Crystal & Symmetry & Case & Method & Calculated band gap [eV] \\
\hline
barium silver zirconium telluride BaAg$_2$ZrTe$_4$ & Cmm2 & +3% strain along the [100] axis, no transverse cell relaxation & HSE03 & 1.83 \\